Computed values

compound, symmetry, system, method, result
orthorhombic CoZnSiO4, Imma, -, PBEsol, volume 9.7 Å³ per atom
orthorhombic IrNiSi2, Pmm2, -1% biaxial strain in the (001) plane, PET-OMAD-S (machine-learned potential), volume 12.3 Å³ per atom
trigonal GaAlAsSb, P3m1, +1.2% uniaxial strain along [1-100], PBE, "energy relative to the unstrained cell 0.868 meV/atom; uniaxial stress, positive in tension 0.940 GPa"
orthorhombic HfMoN2, Pmm2, -, PBE, energy of formation -1.00 eV per atom